Within r2SCAN meta-GGA, TiV5C3 [C2/m, monoclinic] is found to have a magnetic moment of 0.00 Bohr magnetons per atom.

Within r2SCAN+rVV10, Cu3VO4 (copper(I) vanadate) [I-42m, tetragonal] is found to have a magnetic moment of 0.00 Bohr magnetons per atom.

Ba3FeTa2O9 [P-3m1, trigonal] was studied in r2SCAN meta-GGA, where its magnetic moment equals 0.00 Bohr magnetons per atom.

Within r2SCAN meta-GGA, CeTh2B6C3 [R-3m, rhombohedral] is found to have a magnetic moment of 0.00 Bohr magnetons per atom.

Within r2SCAN meta-GGA, Hf5Sn3 [P63/mcm, hexagonal] is found to have a magnetic moment of 0.00 Bohr magnetons per atom.

Within r2SCANh, rock-salt germanium selenide is found to have a magnetic moment of 0.00 Bohr magnetons per atom.

Mg3NiO4 [Pm-3m, cubic] was studied in r2SCANh, where its magnetic moment equals 0.00 Bohr magnetons per atom.

Within r2SCAN+rVV10, Ga3AlP4 [I-42m, tetragonal] is found to have a magnetic moment of 0.00 Bohr magnetons per atom.

Ho2GaTe [Cmcm, orthorhombic] was studied in r2SCAN+rVV10 (remark: 4f moments left out), where its magnetic moment equals 0.00 Bohr magnetons per atom.

Within r2SCAN meta-GGA, Cd31CrO16Te16 [C2, monoclinic] (remark: the magnetic order is undecided) is found to have a magnetic moment of 0.06 Bohr magnetons per atom.

Within r2SCAN meta-GGA, LaPd2Zn [Pnma, orthorhombic] is found to have a magnetic moment of 0.00 Bohr magnetons per atom.

Mn4AlGeC2 [P-6m2, hexagonal] was studied in r2SCAN+rVV10, where its magnetic moment equals 0.00 Bohr magnetons per atom.